Simulation summary

LDA predicts that Au4WO4 in I4/mmm has a mass per unit volume of 12.85 g/cc, an avg. NN distance rNN of 2.015 Å, a unit-cell parameter a of 6.750 Å, a cell length c of 5.873 Å and an average nearest-neighbor distance at the 6-coordinate Au site of 2.548 Å.
PBE gives CuAg2TeS3I in Cm, no. 8 a mass per unit volume of 5.155 g/cc, an avg. NN distance rNN of 2.445 Å, a unit-cell parameter a of 8.989 Å, a b of 7.621 Å, a cell length c of 5.944 Å and a cell angle beta (conventional cell) of 94.62 °.